crystal & space group & case & method & result \\
\hline
Ba2TaO4 & I4/mmm & pressurized to 6 GPa & DFT-r2SCAN & wavenumber of the lowest-lying optical phonon at the Brillouin zone centre (negative if imaginary) 99.52 cm^-1 \\
GaAl2BN4 & I-4 & at 4 GPa & DFT-PBEsol & wavenumber of the lowest-lying optical phonon at the Brillouin zone centre (negative if imaginary) 284.9 cm^-1; Tr(κL)/3 at room temperature 77.96 W/(m·K); phonon thermal conductivity perpendicular to the c-axis at room temperature 81.22 W/(m·K); lattice contribution to the c-axis thermal conductivity at room temperature 71.44 W/(m·K); directionally averaged lattice thermal conductivity at room temperature without isotope scattering 83.16 W/(m·K) \\